Simulation summary

amorphous Si2N2O with surface coverages of 1.7 nm⁻² for NH2, 3.4 nm⁻² for OH and 3.4 nm⁻² for NH, reaction O-H* + MoO2Cl2 → O-MoO2Cl* + HCl at a full inhibitor layer of (dimethylamino)trimethylsilane (bound by SiMe3(NMe2) + H* → SiC3H9* + C2H7N; 2.5 per nm²), surface cell area 1.18 nm² by optB88-vdW//r²SCAN+rVV10 (remark: not checked against measurements; its edge-sharing tetrahedra may be unusually reactive; one patch of a glass that a learned potential made; the slab has a lower form) -> transition-state level, with the zero of energy at the separated reactants 0.91 eV, Ea from the adsorbed state 1.46 eV, reaction energy from the separated reactants to the adsorbed products 0.79 eV, ΔE_rxn (separated reactants → separated products) 0.47 eV